crystal & space group & system & theory & remark & result \\
\hline
monoclinic zirconium dioxide & #14 & Sc-Sc pair (Sc(Zr)–Sc(Zr)), charge -1, spin 1/2, about C1 symmetry, nucleus: Sc with 7 O at 2.06 to 2.27 Å, part of the defect, 2.15 Å from the atom with the most spin & PBEsol on HSE06 geometries & not checked against measurements; this charge is never the stable one & nuclear quadrupole coupling constant of ⁴⁵Sc -5.55 MHz \\
gas-phase conversion of MoCl5 to Mo(PH2)Cl4 via protonolysis by PH3 with release of HCl & - & - & CCSD(T)//ωB97X-D3(BJ) & the same calculation in ωB97M-V missed its lab check on transition metals' reaction enthalpies & enthalpy change of the reaction at 298 K 5.2 kJ/mol \\
oxidation of the Si-Si bond in the SiH3-SiH3 cluster (a model for silicon) by the HO2⁻ anion in aqueous medium & - & multistep oxidation pathway, [etchant] = 1 M, without additional explicit water & PBE0-D3(BJ)/SMD//B3LYP-D4 & this method missed its lab check; with so few waters the barrier may be far off & overall free-energy barrier ΔG‡ (25 °C, largest climb from the reactants or any earlier minimum) 31.8 kJ/mol; log10 of the Eyring rate constant per bond (s⁻¹) at 25 °C and 1 M etchant 7.2 \\
rutile SnO2 & P42/mnm & Al on Sn's site next to Ta on Sn's site, charge +1, spin 1/2, about Cs symmetry, nucleus: Sn with 6 O at 2.07 to 2.08 Å, 4.6 Å from the atom with the most spin & HSE & - & Voronoi atomic spin population ρ -0.001 electrons \\
amorphous HfO2 with a surface OH density of 6.7 nm⁻² & - & C atom (in C7H12HfNO; bonded to 3 H and N; one of 2 alike) of the adsorbed product of the step O-Hf(C5H5)(NMe2)2* + H2O → O-Hf(C5H5)(NMe2)(OH)* + HNMe2 (earlier: HfCp(NMe2)3 binds at O-H and loses NMe2 as HNMe2), coverage = 0.84/nm2 & PBEsol ΔSCF on r2SCAN+rVV10 geometries & not checked against measurements; one small patch, and a learned potential made the glass; the product may have lower forms & BE(C 1s) − BE(C 1s of C bound to 3 H and one N in gas-phase HfCp(NMe2)3) -0.69 eV \\
cubic MgZn7Se8 & #216 & As on the Zn site, ordered-alloy cell, site 4b, Se coordination number 4, mean interatomic distance to these Se atoms 2.47 Å & HSE & - & lowest stable charge state -1 e \\
cubic copper & #225 & (100) cleavage through a layer of substitutional Te on Cu sites, Te areal density 3.92 nm⁻², i.e. 1 per 4 in-plane primitive cells, uncharged cell, interlayer spacing 1.79 Å at the cut & r²SCAN & not checked against measurements & ideal work of separation to form two relaxed surfaces 1.779 J/m² \\
ferroelectric orthorhombic (Pca2_1) Hf0.5Zr0.5O2(111) sandwiched between short-circuited Ir(111) electrodes & - & 6 cation planes thick, ordered alloy, fcc Ir strained to fit the film, abrupt single-domain model, polarization counted from cubic fluorite, with 1/2 O removed and 1/2 N added for each outermost cation at its top interface, polarized toward the top interface & PBEsol on r2SCAN+rVV10 geometries & not checked against measurements & E_z in the film (+z along the out-of-plane polarization) -2.1 MV/cm \\
beta-silicon carbide & - & Ir on the Si site, 3C polytype, charge 0, spin 1/2, about Cs symmetry, nucleus: C with 3 Si at 1.87 to 1.91 Å and 1 Ir at 1.99 Å, 1.99 Å from the atom with the most spin, mean of 2 alike & HSE & probably depends on the cell's size & isotropic ¹³C hyperfine coupling constant -0.42 MHz; ¹³C anisotropic hyperfine parameter b (A∥ = a + 2b) 5.10 MHz; Voronoi atomic spin population ρ 0.054 electrons; integrated s spin density inside the atomic PAW sphere 0.001 electrons; spin-up minus spin-down p occupation in the atom's PAW sphere 0.019 electrons \\
single interstitial Bi atom in a-MoN & - & geometry-optimized from the largest cavities, site average & RPBE on r2SCAN geometries & the same calculation in r2SCAN missed its lab check; a learned potential made the glass; the glass settled further at some sites; single hops understate the barrier to diffusion & smallest single-jump activation barrier 1.86 eV; transition-state solution energy for the easiest hop, relative to bulk bismuth 4.31 eV \\
reaction of [Mo(OH)4(H2O)2] with C6H6O2 in water to give [Mo(C6H4O2)(OH)2(H2O)2] and 2 H2O & - & ligand, in any protonation state: catecholate & ωB97M-V/SMD//B3LYP-D4 with 12 explicit outer waters & not checked against measurements, and ωB97M-V/SMD's mean absolute error on binding constants is 2.5 log units & log K value for the reaction at 25 °C 6.8; standard Gibbs free energy change for the reaction at 25 °C -38.9 kJ/mol \\
HZO & #7 & Sc on the Hf site, M_tot = 1 μ_B at q = 0, M_tot = 0 μ_B at q = -1 & DD-r2SCAN & the same atoms are lower as another defect; such values missed their lab check & vertical photoluminescence energy for electron capture at charge 0 3.83 eV \\
cubic magnesium oxide & #225 & Ga-Na pair (Ga(Mg)–Na(Mg)), charge -1, spin 1/2, about C2v symmetry, nucleus: Mg with 6 O at 2.07 to 2.14 Å, 4.15 Å from the atom with the most spin, mean of 2 alike & HSE & this charge is never the stable one; the isotropic part lacks core polarization & isotropic part of the ²⁵Mg hyperfine tensor -6.76 MHz; anisotropic ²⁵Mg hyperfine coupling constant b (A∥ = a + 2b) -0.31 MHz \\
MoCl4 + GeH3 → MoCl3 + GeH3Cl (abstraction, gas phase) & - & - & ωB97M-V//ωB97X-D3(BJ) & - & Eckart tunneling correction factor for the highest transition state at 100 °C 1; Eckart tunneling correction factor for the highest transition state at 200 °C 1; Eckart tunneling correction factor for the highest transition state at 300 °C 1; Eckart tunneling correction factor for the highest transition state at 400 °C 1 \\
the reaction Rh(CH3)(CO)2* + H* → Rh(CO)2* + CH4* on Rh(100) & - & - & r2SCAN+rVV10//rev-vdW-DF2 & the same calculation in rev-vdW-DF2 missed its lab check; the saddle is only one stage's, and another may be higher; DFT didn't follow the whole path & energy barrier measured from the isolated adsorbed reactants 0.63 eV \\
monolayer SiGeSeTe in the SnS structure (Si, Se above, Ge, Te below) & - & in a form that is relaxed from a start with the two planes slid opposite ways, and the metals close together between the chalcogens, on the polar form's lattice & r²SCAN & not checked against measurements; the gap closes away from the polar form, so it's sensitive to the k-mesh & energy measured from that of the polar phase -267.07 meV per 4-atom cell \\
(In, Y)-codoped w-AlN with In on 4.17% and Y on 4.17% of cation sites & - & no applied stress, one quasirandom Al44In2Y2N48 supercell, lowest-energy route found for polarity inversion of 48 f.u., path unconstrained & r²SCAN & not checked against measurements & ferroelectric switching barrier 78.6 meV per formula unit \\
aqueous oxidation of the Si-Si bond of SiF3-SiH2CH3 (a cluster model of carbon-doped silicon) by HO2⁻ & - & alternative path (not the lowest found) via multi-step oxidation, 3 extra explicit waters, 1 M etchant & ωB97M-V/C-PCM//B3LYP-D4 & this method missed its lab check; rough, as a constrained structure stands in for a saddle & overall free-energy barrier ΔG‡ (25 °C, largest climb from the reactants or any earlier minimum) 71.7 kJ/mol \\
clean Cu2O(111) surface & - & C atom (in C6H16NSi; bonded to H, N and 2 C; one of 2 alike) of reacted SiH3(NiPr2) (split into C6H16NSi (on Cu and O) and H (on Cu)), coverage = 0.81/nm2 & PBEsol ΔSCF on r2SCAN+rVV10 geometries & its lab check passed, but had no case like this; another termination may be more stable; the surface is metastable, as it has a lower form; includes a rearrangement of the slab; other products may be lower; less sure, as electrons probably drifted into a level that the hole pulls down & C 1s binding energy (referenced to the vacuum level of the adsorbate-free surface, calibrated to one measured line) 291.44 eV \\
H–O bond scission of OH* to H* + O* over Ir(100) & - & - & optB88-vdW//rev-vdW-DF2 & not checked against measurements & surface reaction energy ΔE, each adsorbate in its own cell 0.04 eV \\
gallium segregated at the Mo(001)∥TiN(001) coincidence interface & - & areal solute density 1/0.79 nm⁻², commensurate 8:9 surface cells, θ = 45°, ε(TiN) = -0.7%, -0.7% & GGA-PBEsol & the same calculation in r2SCAN missed its lab check; an idealized interface, with no sites tried inside the TiN & Δ(2γ_int) per solute atom in the Rice-Wang model, solute on the Mo fracture surface (negative = embrittling) -0.28 eV \\
individual Co atom on the (0001) surface of Zn & - & - & r2SCAN+rVV10 & the adatom is metastable, as it's lower once it enters or rearranges the surface; functionals disagree on its spin & adatom–surface-atom exchange energy -1.683 eV \\
F/Pd(111) with 30.5 F atoms nm⁻² adsorbed on the originally clean surface & - & removal of one surface atom as PdF2(g), A = 0.79 nm² per surface cell & RPBE//r2SCAN+rVV10 & not checked against measurements; a rebuilt layer, which a real surface needn't reach; an upper bound; its electronic state is in doubt & removal energy of the most easily removed site found, with surface species providing any ligands 1.89 eV \\
orthorhombic Sb2Se3 & Pnma & Al on Sb's site, on the 4c site with 5 Se neighbours at a mean 2.84 Å & DD-RSH-CAM & a further charge may be stable & stable dopant charge state q (the only one) 0.00 e \\